DFT results

* trigonal TaBS in P3̄m1: r2SCAN+rVV10 smallest principal plasma frequency 0.64 eV, ωp (maximum over directions) 3.62 eV, square root of the Fermi-surface average of v_F² 5.41 10⁵ m/s, ρ × λ 35.6 10⁻¹⁶ Ω m², resistivity × electron MFP, best axis 24.1 10⁻¹⁶ Ω m², resistivity times electron mean free path along the axis where the product is largest 918.7 10⁻¹⁶ Ω m²